First-principles data

When a missing As atom near the interface of Al₂O₃ on In₀.₅Ga₀.₅As(001) terminated by cations (4.9 Å into the In0.5Ga0.5As from interface 1, the upper cation-terminated (001) face of In0.5Ga0.5As against Al2O3, at a site bonded to 2 Ga + 2 In) is calculated with HSE (remark: one site in one model; one charge is only metastable; includes a wider rearrangement of the stack; this method missed its lab check), the +1/-1 CTL relative to the In₀.₅Ga₀.₅As VBM is 0.77 eV, the E_CBM(In₀.₅Ga₀.₅As) − ε(+1/-1) is -0.25 eV, the Fermi level above the amorphous Al₂O₃ VBM at which charge states +1 and -1 have equal formation energy is 3.16 eV, the EC − Et (+1/-1, a-Al₂O₃) is 2.28 eV, the -1/-2 CTL relative to the In₀.₅Ga₀.₅As VBM is 1.17 eV and the E_CBM(In₀.₅Ga₀.₅As) − ε(-1/-2) is -0.65 eV.